Computed values

crystal & case & method & layer thickness d (OD = 3, λ = 193 nm) [nm] & real part of the film's complex refractive index at 193 nm & Im(ñ) of the film at 193 nm \\
\hline
gray arsenic & gap: HSE06 & r2SCAN+D4, with independent particles & 42 & 0.91 & 2.68 \\